Simulation summary

1T-HfSe$_2$, at 6 GPa
functional: r2SCAN+D3(BJ)
remark: without LO-TO splitting
highest-frequency Γ mode without LO–TO splitting: 238 cm-1

hexagonal GaN, [1$\bar{1}$00]–[11$\bar{2}$0] shear strain: +2.25%
functional: HSE06
lowest zone-centre optic mode frequency (negative when imaginary): 143.6 cm-1

Sr2ZnPbS4 in P2/m
functional: PBEsol
harmonic mean of the directional hole effective masses: 0.652 mₑ
Voigt–Reuss–Hill shear modulus: 23.64 GPa
Hill Young's modulus E$_H$: 60.74 GPa
ν$_H$: 0.285
polycrystalline longitudinal sound velocity: 3.964 km/s

SnPbGe2 in Pmc21
functional: r2SCAN
remark: without LO-TO splitting
highest-frequency Γ mode without LO–TO splitting: 226 cm-1

Ag1 Ga1 Se2 in P$\bar{4}$m2
functional: HSE06
calculated min. direct gap: 0.937 eV
expt.: Ag1 Ga1 Se2 (chalcopyrite, I-42d): band gap = 1.8 eV (298 K)

Ag2 Al1 Co3 in C2/m
functional: PET-OMat-S (machine-learned potential)
volume per atom: 13.8 Å³/atom

Heusler MnRh$_2$Sn
functional: optPBE-vdW
electronic density of states near the Fermi level (within about 0.2 eV): 0.536 states/eV per atom
mean magnitude of the group velocity on the Fermi surface: 4.030 10⁵ m/s
spin polarization around the Fermi energy: 2.66 %
largest on-site spin moment: 3.782 μ_B

Ca1 P1 Pt3 in P4mm
functional: HSE06
K$_0$: 152 GPa